DFT results

Formula  Symmetry  Case  Theory  Remark  Result
orthorhombic PBr5 (phosphorus pentabromide)  Pmmn, #59  -  r²SCAN+rVV10  -  magnetization M 0.00 μB per atom
orthorhombic La2PdSiO6  P212121, #19  -  DFT-r2SCAN  -  magnetization M 0.00 μB per atom
orthorhombic Si4C3NF  Pnma, #62  -  DFT-r2SCAN  -  volume 11.1 Å3/atom
tetragonal FeGeSi  P4/nmm, #129  double counting: fixed, bands: pbesol, kelvin: 600  PBEsol+DMFT at 600 K with a fixed double counting, paramagnetic  -  band gap of the paramagnetic state from DMFT 0.0 eV; DMFT mass renormalization 1.55; DMFT Sommerfeld coefficient Cel/T per formula unit 3.6 mJ/(mol K²); maximum persistent local moment μ_loc (one Cartesian component, paramagnetic DMFT) 0.32 μ_B; largest equal-time local moment along one axis in DMFT 1.66 μ_B
monoclinic chromium tin sulfide (Cr2Sn2S5)  P2/c, #13  -  r²SCAN+rVV10  -  magnetization M 0.00 μB per atom
(001) triclinic Si3B22C4 surface  P1, #1  -  DFT-r2SCAN  may be polar  surface energy γ 2.71 J m-2
Zr7O8N4  P1  -  DFT-HSE06  -  volume 12.1 Å3/atom
orthorhombic Sm2CuO4 (samarium cuprate)  Cmce, #64  -  r²SCAN+U  -  volume 13.2 Å3/atom
triclinic Li10Fe6V(PO4)8  P1, #1  -  r²SCAN+U  -  rigidity modulus 45 GPa; tensile modulus 117 GPa
cubic NaAl22As13Te14  F-43m, #216  -  DFT-HSE06  -  magnetization M 0.00 μB per atom
YGaMoO6  Pc  -  DFT-r2SCAN  -  magnetization M 0.00 μB per atom
trigonal NaSrCd2GeBi  P-3m1, #164  -  r²SCAN+rVV10  -  compression modulus 41 GPa